Simulation summary

AlCuTi₂ in P3m1, No. 156 by PET-MAD-S 1.6 (machine-learned potential) → enthalpy of formation -0.06 eV per atom
InN₂Sc in P4/mmm, No. 123 by DFT (r2SCAN) → enthalpy of formation -1.03 eV per atom
NbMo3N4 in P-6m2 by r2SCAN+SOC → enthalpy of formation -0.69 eV per atom
AsGa₂InP₂ in P3m1, No. 156 by DFT (PBEsol) → enthalpy of formation -0.28 eV per atom
Au₂HfSn in Fm3̄m, No. 225 by DFT (r2SCAN) → enthalpy of formation -0.26 eV per atom
CHfNW in P3m1, No. 156 by PET-OMAD-S (machine-learned potential) → enthalpy of formation -0.73 eV per atom
Ti2Li in P63/mmc by DFT (r2SCAN) (remark: doubtful: it relaxed to a cell whose proportions differ from the given one's by over 8%) → enthalpy of formation 0.39 eV per atom
MgHg2Te3 in I-4m2 by DFT (PBEsol) → enthalpy of formation -0.36 eV per atom
CNaOP in R3m, No. 160 by DFT (PBEsol) → enthalpy of formation -0.46 eV per atom
Ru2RhPt in P4mm by DFT (PBE) → enthalpy of formation 0.00 eV per atom
Ge₄PbSn in I4̄m2, No. 119 by PET-OMAD-S (machine-learned potential) → enthalpy of formation 0.13 eV per atom
AsCsSn in P6₃mc, No. 186 by DFT (PBEsol) → enthalpy of formation -0.39 eV per atom
cadmium(II) telluride in P6₃/mmc, No. 194 by BLYP → enthalpy of formation -0.27 eV per atom [measured: CdTe (F-43m): formation enthalpy -102 kJ/mol (293 K)]
Rh2CuAl in Pmm2 by DFT (PBE) → enthalpy of formation -0.40 eV per atom
Mg2HgSSe2 in I-4m2 by PET-OMat-S (machine-learned potential) → enthalpy of formation -0.93 eV per atom
Hf₃N₄Zr in Pm3̄m, No. 221 by DFT (r2SCAN) → enthalpy of formation -1.89 eV per atom
Mg₈SiSn₃ in Pm3̄m, No. 221 by DFT (PBEsol) → enthalpy of formation -0.19 eV per atom
Al₂AsP₂Sb in P3m1, No. 156 by PET-MAD-S 1.6 (machine-learned potential) → enthalpy of formation -0.28 eV per atom
RhRu₃ in P6̄m2, No. 187 by DFT (LDA) (remark: doubtful: it includes the strain energy of another functional's geometry) → enthalpy of formation 0.00 eV per atom
Hg₃STe₂ in I4̄m2, No. 119 by PET-OMAD-S (machine-learned potential) → enthalpy of formation -0.13 eV per atom
MoTaNbC3 in I4mm by MACE-MPA-0 (machine-learned potential) → enthalpy of formation -0.38 eV per atom
BrKO₃ in R3m, No. 160 by DFT (PBE) (remark: doubtful: it includes the strain energy of another functional's geometry) → enthalpy of formation -0.55 eV per atom [measured: formation enthalpy -360.2 kJ/mol, or -0.7466 eV/atom (298 K)]
AlBaGeH in P3m1, No. 156 by r2SCAN+rVV10 (remark: doubtful: it includes the strain energy of another functional's geometry) → enthalpy of formation -0.66 eV per atom
LiMgPdSn in F4̄3m, No. 216 by DFT (r2SCAN) → enthalpy of formation -0.59 eV per atom
CdCuP in P6₃/mmc, No. 194 by PW91 (remark: doubtful: it includes the strain energy of another functional's geometry) → enthalpy of formation 0.05 eV per atom
As₂NaTa in R3̄m, No. 166 by DFT (PBEsol) (remark: doubtful: it relaxed to a cell whose proportions differ from the given one's by over 8%) → enthalpy of formation -0.39 eV per atom
CNbZr in R3m, No. 160 by SevenNet-l3i5 (machine-learned potential) → enthalpy of formation -0.56 eV per atom
B2 RuV in Pm3̄m, No. 221 by DFT (PBEsol) → enthalpy of formation -0.22 eV per atom
AlGa₂N₄Sb in P4̄m2, No. 115 by PET-OMat-S (machine-learned potential) → enthalpy of formation -0.28 eV per atom
Li₂NaSb in Fm3̄m, No. 225 by DFT (LDA) → enthalpy of formation -0.63 eV per atom
CuRh in P3m1, No. 156 by PET-OMAD-S (machine-learned potential) → enthalpy of formation 0.05 eV per atom
BeSTeZn in R3m, No. 160 by DFT (PBEsol) → enthalpy of formation -0.46 eV per atom